Crystal, Case, Method, Remark, Result
gas-phase reaction Hf(NEt2)4 + H2O → Hf(NEt2)3(OH) + HNEt2, -, transition-state theory on r²SCAN-D4//PBE0-D3(BJ), not checked against measurements; the reactants first form a complex; the barrier from the reactants' complex may be much higher, log10 of the rate per molecule in s⁻¹ at a co-reactant partial pressure of 100 Pa and 200 °C 4.9; log10 of the rate per molecule in s⁻¹ at a co-reactant partial pressure of 100 Pa and 300 °C 4.4; log10 of the rate per molecule in s⁻¹ at a co-reactant partial pressure of 100 Pa and 400 °C 4.0
gas-phase reaction InMe2(OiPr) + HF → InMeF(OiPr) + CH4, -, transition-state theory on PBE0-D3(BJ), not checked against measurements; the barrier from the reactants' complex may be much higher, log10 of the rate per molecule in s⁻¹ at a co-reactant partial pressure of 100 Pa and 200 °C 0.4; log10 of the rate per molecule in s⁻¹ at a co-reactant partial pressure of 100 Pa and 300 °C 0.8; log10 of the rate per molecule in s⁻¹ at a co-reactant partial pressure of 100 Pa and 400 °C 1.0
gas-phase reaction Sr(C5Me5)2 + H2O → Sr(C5Me5)(OH) + C5Me5H, -, transition-state theory on ωB97M-V//PBE0-D3(BJ), not checked against measurements; the saddle lies below the separated products; the reactants first form a complex; the barrier from the reactants' complex may be much higher, log10 of the rate per molecule in s⁻¹ at a co-reactant partial pressure of 100 Pa and 200 °C 2.7; log10 of the rate per molecule in s⁻¹ at a co-reactant partial pressure of 100 Pa and 300 °C 2.6; log10 of the rate per molecule in s⁻¹ at a co-reactant partial pressure of 100 Pa and 400 °C 2.6
gas-phase reaction Mo(NMe2)4 + NH3 → Mo(NH2)(NMe2)3 + HNMe2, -, transition-state theory on ωB97M(2)//PBE0-D3(BJ), not checked against measurements; the barrier from the reactants' complex may be much higher, log10 of the rate per molecule in s⁻¹ at a co-reactant partial pressure of 100 Pa and 200 °C -3.7; log10 of the rate per molecule in s⁻¹ at a co-reactant partial pressure of 100 Pa and 300 °C -2.6; log10 of the rate per molecule in s⁻¹ at a co-reactant partial pressure of 100 Pa and 400 °C -1.8
the gas-phase reaction Y(iPr-fmd)3 + H2O → Y(OH)(iPr-fmd)2 + HiPr-fmd, "iPr-fmd: N,N'-diisopropylformamidinato", transition-state theory on PBE0-D3(BJ)//ωB97M-V, not checked against measurements; the saddle lies below the separated products; the reactants first form a complex; the barrier from the reactants' complex may be much higher, log10 of the rate per molecule in s⁻¹ at a co-reactant partial pressure of 100 Pa and 200 °C 6.8; log10 of the rate per molecule in s⁻¹ at a co-reactant partial pressure of 100 Pa and 300 °C 6.3; log10 of the rate per molecule in s⁻¹ at a co-reactant partial pressure of 100 Pa and 400 °C 5.9
gas-phase reaction AlI3 + HF → AlFI2 + HI, -, transition-state theory on CCSD(T)//PBE0-D3(BJ), not checked against measurements; the reactants first form a complex; the barrier from the reactants' complex may be much higher, log10 of the rate per molecule in s⁻¹ at a co-reactant partial pressure of 100 Pa and 200 °C 5.6; log10 of the rate per molecule in s⁻¹ at a co-reactant partial pressure of 100 Pa and 300 °C 5.1; log10 of the rate per molecule in s⁻¹ at a co-reactant partial pressure of 100 Pa and 400 °C 4.9
gas-phase reaction Al(Me-amd)3 + H2O → Al(OH)(Me-amd)2 + HMe-amd, "Me-amd: N,N'-dimethylacetamidinato", transition-state theory on r²SCAN-D4//PBE0-D3(BJ), not checked against measurements; the saddle lies below the separated products; the reactants first form a complex; the barrier from the reactants' complex may be much higher, log10 of the rate per molecule in s⁻¹ at a co-reactant partial pressure of 100 Pa and 200 °C 3.9; log10 of the rate per molecule in s⁻¹ at a co-reactant partial pressure of 100 Pa and 300 °C 3.4; log10 of the rate per molecule in s⁻¹ at a co-reactant partial pressure of 100 Pa and 400 °C 3.0
gas-phase reaction Si(NEtMe)4 + H2O → Si(NEtMe)3(OH) + HNEtMe, -, transition-state theory on ωB97M(2)//PBE0-D3(BJ), not checked against measurements; the barrier from the reactants' complex may be much higher, log10 of the rate per molecule in s⁻¹ at a co-reactant partial pressure of 100 Pa and 200 °C -10.7; log10 of the rate per molecule in s⁻¹ at a co-reactant partial pressure of 100 Pa and 300 °C -8.6; log10 of the rate per molecule in s⁻¹ at a co-reactant partial pressure of 100 Pa and 400 °C -7.0
the gas-phase reaction SbMe3 + HF → SbMe2F + CH4, -, transition-state theory on ωB97M(2)//PBE0-D3(BJ), not checked against measurements; the barrier from the reactants' complex may be much higher, log10 of the rate per molecule in s⁻¹ at a co-reactant partial pressure of 100 Pa and 200 °C -11.6; log10 of the rate per molecule in s⁻¹ at a co-reactant partial pressure of 100 Pa and 300 °C -9.0; log10 of the rate per molecule in s⁻¹ at a co-reactant partial pressure of 100 Pa and 400 °C -7.2
gas-phase reaction TaI5 + H2S → TaI4(SH) + HI, -, transition-state theory on ωB97M(2)//PBE0-D3(BJ), not checked against measurements; the barrier from the reactants' complex may be much higher, log10 of the rate per molecule in s⁻¹ at a co-reactant partial pressure of 100 Pa and 200 °C -0.9; log10 of the rate per molecule in s⁻¹ at a co-reactant partial pressure of 100 Pa and 300 °C -0.3; log10 of the rate per molecule in s⁻¹ at a co-reactant partial pressure of 100 Pa and 400 °C 0.1
the gas-phase reaction AlBr3 + HF → AlFBr2 + HBr, -, transition-state theory on ωB97M(2)//PBE0-D3(BJ), not checked against measurements; the saddle lies below the separated products; the reactants first form a complex; the barrier from the reactants' complex may be much higher, log10 of the rate per molecule in s⁻¹ at a co-reactant partial pressure of 100 Pa and 200 °C 6.2; log10 of the rate per molecule in s⁻¹ at a co-reactant partial pressure of 100 Pa and 300 °C 5.6; log10 of the rate per molecule in s⁻¹ at a co-reactant partial pressure of 100 Pa and 400 °C 5.3
gas-phase reaction NbF5 + H2O → NbF4(OH) + HF, -, transition-state theory on PBE0-D3(BJ), not checked against measurements; the saddle lies below the separated products; the barrier from the reactants' complex may be much higher, log10 of the rate per molecule in s⁻¹ at a co-reactant partial pressure of 100 Pa and 200 °C 1.5; log10 of the rate per molecule in s⁻¹ at a co-reactant partial pressure of 100 Pa and 300 °C 1.7; log10 of the rate per molecule in s⁻¹ at a co-reactant partial pressure of 100 Pa and 400 °C 1.9
gas-phase reaction Zn(OtBu)2 + H2S → Zn(OtBu)(SH) + tBuOH, -, transition-state theory on PBE0-D3(BJ), not checked against measurements; the reactants first form a complex; the barrier from the reactants' complex may be much higher, log10 of the rate per molecule in s⁻¹ at a co-reactant partial pressure of 100 Pa and 200 °C 4.7; log10 of the rate per molecule in s⁻¹ at a co-reactant partial pressure of 100 Pa and 300 °C 4.2; log10 of the rate per molecule in s⁻¹ at a co-reactant partial pressure of 100 Pa and 400 °C 3.9
gas-phase reaction SrCp2 + NH3 → SrCp(NH2) + CpH, -, transition-state theory on PBE0-D3(BJ)//ωB97M-V, not checked against measurements; the saddle lies below the separated products; the barrier from the reactants' complex may be much higher, log10 of the rate per molecule in s⁻¹ at a co-reactant partial pressure of 100 Pa and 200 °C -9.0; log10 of the rate per molecule in s⁻¹ at a co-reactant partial pressure of 100 Pa and 300 °C -6.0; log10 of the rate per molecule in s⁻¹ at a co-reactant partial pressure of 100 Pa and 400 °C -3.9
the gas-phase reaction HfEt4 + NH3 → HfEt3(NH2) + C2H6, -, transition-state theory on ωB97M(2)//PBE0-D3(BJ), not checked against measurements; the barrier from the reactants' complex may be much higher, log10 of the rate per molecule in s⁻¹ at a co-reactant partial pressure of 100 Pa and 200 °C -1.3; log10 of the rate per molecule in s⁻¹ at a co-reactant partial pressure of 100 Pa and 300 °C -0.7; log10 of the rate per molecule in s⁻¹ at a co-reactant partial pressure of 100 Pa and 400 °C -0.3
gas-phase reaction BEt3 + H2O → BEt2(OH) + C2H6, -, transition-state theory on r²SCAN-D4//PBE0-D3(BJ), not checked against measurements; the barrier from the reactants' complex may be much higher, log10 of the rate per molecule in s⁻¹ at a co-reactant partial pressure of 100 Pa and 200 °C -6.1; log10 of the rate per molecule in s⁻¹ at a co-reactant partial pressure of 100 Pa and 300 °C -4.6; log10 of the rate per molecule in s⁻¹ at a co-reactant partial pressure of 100 Pa and 400 °C -3.6
gas-phase reaction AlEt2Cl + HF → AlEt2F + HCl, -, transition-state theory on ωB97M-V//PBE0-D3(BJ), not checked against measurements; the saddle lies below the separated products; the reactants first form a complex; the barrier from the reactants' complex may be much higher, log10 of the rate per molecule in s⁻¹ at a co-reactant partial pressure of 100 Pa and 200 °C 6.4; log10 of the rate per molecule in s⁻¹ at a co-reactant partial pressure of 100 Pa and 300 °C 5.7; log10 of the rate per molecule in s⁻¹ at a co-reactant partial pressure of 100 Pa and 400 °C 5.2
gas-phase reaction SiMe2Cl2 + H2O → SiMeCl2(OH) + CH4, -, transition-state theory on ωB97M-V//PBE0-D3(BJ), not checked against measurements; the barrier from the reactants' complex may be much higher, log10 of the rate per molecule in s⁻¹ at a co-reactant partial pressure of 100 Pa and 200 °C -18.5; log10 of the rate per molecule in s⁻¹ at a co-reactant partial pressure of 100 Pa and 300 °C -14.9; log10 of the rate per molecule in s⁻¹ at a co-reactant partial pressure of 100 Pa and 400 °C -12.3
the gas-phase reaction Rh(iPr-amd)(CO)2 + H2 → RhH(CO)2 + HiPr-amd, "iPr-amd: N,N'-diisopropylacetamidinato", transition-state theory on PBE0-D3(BJ), not checked against measurements; the saddle lies below the separated products; oxidative addition wasn't searched, log10 of the rate per molecule in s⁻¹ at a co-reactant partial pressure of 100 Pa and 200 °C -5.1; log10 of the rate per molecule in s⁻¹ at a co-reactant partial pressure of 100 Pa and 300 °C -3.6; log10 of the rate per molecule in s⁻¹ at a co-reactant partial pressure of 100 Pa and 400 °C -2.5
gas-phase reaction TiBr4 + H2 → TiHBr3 + HBr, -, transition-state theory on ωB97M-V//PBE0-D3(BJ), not checked against measurements, log10 of the rate per molecule in s⁻¹ at a co-reactant partial pressure of 100 Pa and 200 °C -13.5; log10 of the rate per molecule in s⁻¹ at a co-reactant partial pressure of 100 Pa and 300 °C -10.3; log10 of the rate per molecule in s⁻¹ at a co-reactant partial pressure of 100 Pa and 400 °C -8.1
the gas-phase reaction Mo(acac)3 + H2 → MoH(acac)2 + Hacac, acac: acetylacetonato, transition-state theory on ωB97M-V//PBE0-D3(BJ), not checked against measurements; the saddle lies below the separated products; oxidative addition wasn't searched, log10 of the rate per molecule in s⁻¹ at a co-reactant partial pressure of 100 Pa and 200 °C -10.7; log10 of the rate per molecule in s⁻¹ at a co-reactant partial pressure of 100 Pa and 300 °C -8.0; log10 of the rate per molecule in s⁻¹ at a co-reactant partial pressure of 100 Pa and 400 °C -6.2
gas-phase reaction RuI3 + NH3 → RuI2(NH2) + HI, -, transition-state theory on PBE0-D3(BJ), not checked against measurements; the saddle lies below the separated products; the products need a change of spin; the barrier from the reactants' complex may be much higher, log10 of the rate per molecule in s⁻¹ at a co-reactant partial pressure of 100 Pa and 200 °C -5.5; log10 of the rate per molecule in s⁻¹ at a co-reactant partial pressure of 100 Pa and 300 °C -3.9; log10 of the rate per molecule in s⁻¹ at a co-reactant partial pressure of 100 Pa and 400 °C -2.8
gas-phase reaction InMe3 + HF → InMe2F + CH4, -, transition-state theory on PBE0-D3(BJ), not checked against measurements; the barrier from the reactants' complex may be much higher, log10 of the rate per molecule in s⁻¹ at a co-reactant partial pressure of 100 Pa and 200 °C 3.6; log10 of the rate per molecule in s⁻¹ at a co-reactant partial pressure of 100 Pa and 300 °C 3.6; log10 of the rate per molecule in s⁻¹ at a co-reactant partial pressure of 100 Pa and 400 °C 3.5
gas-phase reaction SiMe3Cl + HF → SiMe2FCl + CH4, -, transition-state theory on CCSD(T)//PBE0-D3(BJ), not checked against measurements; the barrier from the reactants' complex may be much higher, log10 of the rate per molecule in s⁻¹ at a co-reactant partial pressure of 100 Pa and 200 °C -13.7; log10 of the rate per molecule in s⁻¹ at a co-reactant partial pressure of 100 Pa and 300 °C -10.8; log10 of the rate per molecule in s⁻¹ at a co-reactant partial pressure of 100 Pa and 400 °C -8.8
gas-phase reaction Zn(NEtMe)2 + H2O → Zn(NEtMe)(OH) + HNEtMe, -, transition-state theory on r²SCAN-D4//PBE0-D3(BJ), not checked against measurements; the saddle lies below the separated products; the reactants first form a complex; the barrier from the reactants' complex may be much higher, log10 of the rate per molecule in s⁻¹ at a co-reactant partial pressure of 100 Pa and 200 °C 6.0; log10 of the rate per molecule in s⁻¹ at a co-reactant partial pressure of 100 Pa and 300 °C 5.3; log10 of the rate per molecule in s⁻¹ at a co-reactant partial pressure of 100 Pa and 400 °C 4.9
gas-phase reaction As(NMe2)3 + H2O → As(NMe2)2(OH) + HNMe2, -, transition-state theory on r²SCAN-D4//PBE0-D3(BJ), not checked against measurements; the barrier from the reactants' complex may be much higher, log10 of the rate per molecule in s⁻¹ at a co-reactant partial pressure of 100 Pa and 200 °C -4.4; log10 of the rate per molecule in s⁻¹ at a co-reactant partial pressure of 100 Pa and 300 °C -3.2; log10 of the rate per molecule in s⁻¹ at a co-reactant partial pressure of 100 Pa and 400 °C -2.4
gas-phase reaction TiMe4 + H2S → TiMe3(SH) + CH4, -, transition-state theory on ωB97M-V//PBE0-D3(BJ), not checked against measurements; the barrier from the reactants' complex may be much higher, log10 of the rate per molecule in s⁻¹ at a co-reactant partial pressure of 100 Pa and 200 °C -2.5; log10 of the rate per molecule in s⁻¹ at a co-reactant partial pressure of 100 Pa and 300 °C -1.5; log10 of the rate per molecule in s⁻¹ at a co-reactant partial pressure of 100 Pa and 400 °C -0.8
gas-phase reaction Zn(OMe)2 + HF → ZnF(OMe) + MeOH, -, transition-state theory on ωB97M-V//PBE0-D3(BJ), not checked against measurements; the saddle lies below the separated products; the reactants first form a complex; the barrier from the reactants' complex may be much higher; at the collision or kT/h limit, log10 of the rate per molecule in s⁻¹ at a co-reactant partial pressure of 100 Pa and 300 °C 6.9
gas-phase reaction In(OiPr)3 + H2O → In(OH)(OiPr)2 + iPrOH, -, transition-state theory on PBE0-D3(BJ), not checked against measurements; the saddle lies below the separated products; the reactants first form a complex; the barrier from the reactants' complex may be much higher; at the collision or kT/h limit, log10 of the rate per molecule in s⁻¹ at a co-reactant partial pressure of 100 Pa and 300 °C 6.9
the gas-phase reaction Zr(NMe2)4 + NH3 → Zr(NH2)(NMe2)3 + HNMe2, -, transition-state theory on ωB97M-V//PBE0-D3(BJ), not checked against measurements; the barrier from the reactants' complex may be much higher, log10 of the rate per molecule in s⁻¹ at a co-reactant partial pressure of 100 Pa and 200 °C 0.3; log10 of the rate per molecule in s⁻¹ at a co-reactant partial pressure of 100 Pa and 300 °C 0.6; log10 of the rate per molecule in s⁻¹ at a co-reactant partial pressure of 100 Pa and 400 °C 0.9
gas-phase reaction GeMe4 + H2O → GeMe3(OH) + CH4, -, transition-state theory on r²SCAN-D4//PBE0-D3(BJ), not checked against measurements; the barrier from the reactants' complex may be much higher, log10 of the rate per molecule in s⁻¹ at a co-reactant partial pressure of 100 Pa and 200 °C -17.5; log10 of the rate per molecule in s⁻¹ at a co-reactant partial pressure of 100 Pa and 300 °C -13.8; log10 of the rate per molecule in s⁻¹ at a co-reactant partial pressure of 100 Pa and 400 °C -11.2
gas-phase reaction Zr(OEt)4 + H2O → Zr(OH)(OEt)3 + EtOH, -, transition-state theory on CCSD(T)//PBE0-D3(BJ), not checked against measurements; the saddle lies below the separated products; the reactants first form a complex; the barrier from the reactants' complex may be much higher, log10 of the rate per molecule in s⁻¹ at a co-reactant partial pressure of 100 Pa and 200 °C 2.5; log10 of the rate per molecule in s⁻¹ at a co-reactant partial pressure of 100 Pa and 300 °C 2.4; log10 of the rate per molecule in s⁻¹ at a co-reactant partial pressure of 100 Pa and 400 °C 2.4